First-principles data

With PBEsol, we obtain for lanthanum-doped wurtzite Al0.75Sc0.25N (16.7% of cation sites) (uniform switching path through layered-hexagonal, (0001) film, ε_biax = +1%, one quasirandom Al28Sc12La8N48 cell) (remark: the same calculation in r2SCAN+rVV10 missed its lab check; real films switch at far lower fields) an intrinsic coercive field from the maximum slope of the switching path, forward of 19.9 MV/cm and a backward intrinsic coercive field (maximum-slope estimate from the switching path) of 21.5 MV/cm.
Calculations on wurtzite Al0.67Sc0.33N with B on 16.7% of the cation sites ((0001) film at -2% biaxial strain, one quasi-random Al24Sc16B8N48 cell, uniform polarization reversal through the layered hexagonal structure) with r2SCAN+rVV10 (remark: this method missed its lab check; real films switch at far lower fields) yield an intrinsic coercive field from the maximum slope of the switching path, forward of 33.5 MV/cm and a backward intrinsic coercive field (maximum-slope estimate from the switching path) of 25.2 MV/cm.
Calculations on wurtzite AlN with Zn on 2.08% of the cation sites and O on 2.08% of the anion sites (stress-free, one quasi-random Al47ZnN47O cell, uniform polarization reversal through the layered hexagonal structure) with LDA (remark: the same calculation in r2SCAN+rVV10 missed its lab check; real films switch at far lower fields) yield an intrinsic coercive field from the maximum slope of the switching path, forward of 28.3 MV/cm and a backward intrinsic coercive field (maximum-slope estimate from the switching path) of 28.2 MV/cm.
With LDA, we obtain for boron-doped wurtzite GaN (8.33% of cation sites) (uniform switching path through layered-hexagonal, (0001) film, ε_biax = 0%, one quasirandom Ga44B4N48 cell) (remark: the same calculation in r2SCAN+rVV10 missed its lab check; real films switch at far lower fields) an intrinsic coercive field from the maximum slope of the switching path, forward of 40.9 MV/cm and a backward intrinsic coercive field (maximum-slope estimate from the switching path) of 41.7 MV/cm.